According to HSE06@PBE, a neutral Sn-on-Si antisite in SnSiO4 [P-421m] (24-atom cell) has a calculated largest eigenvalue gap in the neighborhood of the Fermi level of 4.208 eV and a calculated energy gap between occupied and unoccupied states of 4.208 eV.

At the GGA-PBE level, neutral Oᵢ in GeO₂ [Pa-3, cubic] (supercell of 24 atoms) shows a calculated largest eigenvalue gap in the neighborhood of the Fermi level of 0.913 eV and a calculated energy gap between occupied and unoccupied states of 0.913 eV. Measurements on undoped GeO2 (amorphous) find an optical gap of 5.6 eV (absorption edge, fused glass).